First-principles data

Task: estimate the r2SCAN result for Ni₃V₂S₆ (space group C2/m).
Answer: largest atomic magnetic moment 1.95 μB, magnetic polarization J 0.00 T, magnitude of the spin polarization at the Fermi level 0.0 % and FM stabilisation energy against the most favourable competing order -135 meV per magnetic atom

Q: What does PBE give for Re₄PdAl₃ (space group P4/mmm)?
A: The theoretical Eg is 0.0 eV.

Q: What does PBE give for Rb₂HfAs₂ (space group Ibam)?
A: The density is 4.44 g/cm³ and the cohesive energy is 3.44 eV atom⁻¹.

Q: What does r2SCAN+U give for RbCuF4 (space group I4/mcm) (no spin)?
A: The E_f is -2.2 eV atom⁻¹.

Q: What does r2SCAN+rVV10 give for potassium phosphide (space group P6₃/mmc)?
A: The E_f is -0.4 eV atom⁻¹.

Q: What does PBE give for LiSrP (space group P6₃/mmc)?
A: The density is 3.12 g/cm³, the signed distance to the hull of all other phases (positive above) is -60 meV per atom and the cohesive energy is 3.24 eV atom⁻¹.

Q: What does r2SCAN+U give for Cs₂TlFeF₆ (space group Fm-3m)?
A: The current spin polarization P (maximized over direction) is 0.0 %, the maximal altermagnetic spin-splitting energy is 0.00 eV and the average altermagnetic (AM) splitting of opposite-spin bands is 0.000 eV.

Q: What does r2SCAN give for GdIr₄Be (space group Cmmm)?
A: The average volume per atom is 16 Å3/atom.

Task: estimate the r2SCAN+rVV10 result for LiTl₂Br₃ (space group Cmcm).
Answer: total magnetic moment per atom 0.0 μ_B/atom

Q: What does r2SCAN give for SrPt2As2 (space group P4/nmm)?
A: The bulk modulus is 111 GPa.

Task: estimate the DD-r2SCANH result for Na₂MgSc₂S₅ (space group R3m).
Answer: excess of the smallest direct bandgap over the fundamental bandgap at the DD-r2SCANH level 0.73 eV

Task: estimate the HSE06 result for K₂SeS₂ (space group Cmc2₁).
Answer: theoretical Eg 2.0 eV